Computed values

SnSiGe2O8 (Pmmm) / DFT-HSE06 (remark: doubtful: it includes the strain energy of another functional's geometry) / energy relative to the composition-weighted average of SnSi3O8 and SnGe3O8 in their Pmmm forms: 37.16 meV/atom